First-principles data

## single H atom inserted into amorphous W2C, mean over cells, at the highest saddle of the easiest endless path
DFT (r2SCAN) results
remark: a learned potential made the glass
first-neighbour distance of H: 1.76 angstrom
H coordination number: 3